Computed values

| compound | space group | theory | remark | energy relative to the composition-weighted average of InGaP2 and InGaSb2 in their R3m forms [meV/atom] |
|---|---|---|---|---|
| rhombohedral Ga2In2SbP3 | R3m, rhombohedral | DFT (PBE) | doubtful: the cell and its end members may not have kept one structure | 77.52 |
| rhombohedral Ga2In2Sb3P | R3m, rhombohedral | SevenNet-l3i5 (machine-learned potential) | doubtful: the cell and its end members may not have kept one structure | 8.256 |